Within DFT-HSE06, the Li_Ga-Sn_Ga associate in beta-gallium oxide (charge +1, spin 1, on the Ga site with 4 O at a mean 1.84 Å and the Ga site with 6 O at a mean 2.00 Å, about Cs symmetry, nucleus: Ga with 4 O at 1.81 to 1.89 Å, 1.89 Å from the atom with the most spin, mean of 2 alike) (remark: the isotropic part lacks core polarization) is found to have a smallest-magnitude principal value of the ⁶⁹Ga hyperfine tensor of -39.2 MHz, a middle principal value of A(⁶⁹Ga) by magnitude of -40.6 MHz and a largest-magnitude principal value of the ⁶⁹Ga hyperfine tensor of -41.5 MHz.
A Fe_i center in monoclinic tungsten trioxide [P21/c] was studied in r²SCAN with HSE06 band edges (remark: a lower state may be missing; a charge may not be stable), where its ZPL position for electron capture by a center of charge +4 equals 2.26 eV and its relaxation energy for electron capture in charge state +4 equals 1.80 eV.
Within LAK on r²SCAN geometries, a Zn atom (bonded to 4 O; 3.83 Å from the defect) at an O vacancy holding one H (charge -1; as H on metal; the missing O was bonded to 3 In and 1 Zn; nearest metals Zn at 1.8 Å, In at 1.9 Å, Zn at 2.0 Å, In at 2.8 Å and In at 3.7 Å) in a-In-Zn-O (cation ratio In:Zn = 1:3) (remark: such values missed their lab check; a learned potential made the glass; it may ionize in a larger cell; metals trap two of the electrons, and in HSE06 such forms are almost never as stable as charge +1; includes a lasting rearrangement of the glass) is found to have a ⁶⁷Zn quadrupole coupling constant (C_Q) of -13.2 MHz.
Within LAK on r²SCAN geometries, an In atom (bonded to 5 O at 2.07 to 2.30 Å) in a-In-Ga-O (cation ratio In:Ga = 1:5) (defect-free quenched configuration #3) (remark: such values missed their lab check, which had only other elements; a learned potential made the glass) is found to have a ¹¹⁵In quadrupolar coupling constant C_Q of 88 MHz.
an isolated Ir atom on a graphene sheet under 3% in-plane biaxial tensile strain was studied in r²SCAN+rVV10 (remark: this method missed its lab check on metal adatoms), where its energy of adsorption from the free atom (negative for stable adsorption) equals -1.442 eV.
An O atom (bonded to 2 In and 1 Zn at 1.91 to 2.26 Å) in amorphous In-Zn oxide (In:Zn = 2:1) (defect-free, quenched sample 4) was studied in LAK on r²SCAN geometries (remark: such values missed their lab check; a learned potential made the glass), where its ¹⁷O quadrupole coupling C_Q (eQV_zz/h) equals 3.21 MHz.
The band of the O-H stretch of weakly hydrogen-bonded OH bonded to Al (4 modes per cell) at the reacting site before the step O-H* + HfCl4 → O-HfCl3* + HCl on OH/H-terminated AlN(10-10) (one OH on each surface Al, one H on each surface N) (A_cell = 0.9 nm²) was studied in r²SCAN+rVV10 (remark: rough for a hydrogen-bonded group), where its 0→1 transition wavenumber (Morse oscillator estimate) equals 3559 1/cm.
Within DFT-HSE06, a C_O center in orthorhombic ordered Mg0.5Zn0.5O [Pmc21] (ordered alloy structure, 2a position with a local environment of 2 Mg and 2 Zn, site–neighbour distances averaging 1.98 Å) is found to have a distance between C and its nearest neighbor O in the +6 charge state of 1.28 Å, an off-center distance of the C dopant, charge state +6 of 2.09 Å, a distance between C and its nearest neighbor O in the +4 charge state of 1.28 Å, an off-center distance of the C dopant, charge state +4 of 2.07 Å, a distance between C and its nearest neighbor O in the +3 charge state of 1.28 Å and an off-center distance of the C dopant, charge state +3 of 2.24 Å.
Within LAK ΔSCF on r²SCAN geometries, a Ga atom (neighbours O at 1.94, 1.95, 2.06 and 2.12 Å; H at 1.53 Å; nearest metal Ga at 3.06 Å; 1.53 Å from the defect) at an O vacancy holding two H (charge 0; as two H on metals; the missing O was bonded to 3 Ga; nearest metals Ga at 1.9 Å, Ga at 2.1 Å, Ga at 2.6 Å, Ga at 3.0 Å and Ga at 3.4 Å) in a-Ga-Zn-O (cation ratio Ga:Zn = 5:1) (remark: not checked against measurements; a learned potential made the glass) is found to have a XPS chemical shift ΔEb of the Ga 2p level relative to its mean in the defect-free film of -0.48 eV.
Within transition-state theory on RPBE with r²SCAN+rVV10's prefactor, an isolated Au adatom on Ag(111) under 1.5% biaxial tensile strain (remark: not checked against measurements) is found to have a hop frequency per pathway in the easiest direction at 25 °C of 4.9e+10 s⁻¹.
The band of the antisymmetric Si-C stretch of C bonded to four Si (mixed with the bend of SiH bonded to C and two Si; skeletal bend at C bonded to four Si; one mode per cell) at the reacting site after the step SiH2Cl2(g) → SiHCl2* + H* (at the two atoms of one dimer (bare Si and bare C)) on clean Si(001)-(2×1) surface (A_cell = 2.4 nm²) was studied in r²SCAN+rVV10 (remark: the product may have lower forms; less sure, as it couples to atoms that were held), where its relative contribution of the named vibration to the band equals 56 %.
Within RPBE//r²SCAN+rVV10, the reaction 1/2 N2(g) → N(surface) on initially bare Ge(100), with buckled dimers (p(2×2)), after adsorbing 6.3 N per nm² (1.28 nm² cell) (remark: r2SCAN+rVV10 missed its lab check on metals; a rebuilt layer, which a real surface needn't reach) is found to have a ΔEr averaged over the coverage interval starting at 3.1 nm⁻² and ending at this coverage of 0.66 eV.